First-principles data

r2SCAN molecular dynamics predicts that the O knock-on in MgO (space group Fm-3m) (bonded to 6 Mg, 184-atom cell at 0 K, kicked along [0.63 1 -0.58], 40° from pointing at a bonded neighbour, on a line that passes 0.9 Å from the Mg atom 3.5 Å ahead, one trajectory after a recoil of 81 eV) has a distance of the primary knock-on atom (PKA) from its initial position at 28.02 fs of 4.64 angstrom, a distance of the primary knock-on atom (PKA) from its initial position at 41.76 fs of 5.57 angstrom, a distance of the primary knock-on atom (PKA) from its initial position at 61.56 fs of 5.76 angstrom, a distance of the primary knock-on atom (PKA) from its initial position at 93.65 fs of 5.42 angstrom, a distance of the primary knock-on atom (PKA) from its initial position at 138.86 fs of 4.36 angstrom and a distance of the primary knock-on atom (PKA) from its initial position at 209.22 fs of 4.24 angstrom.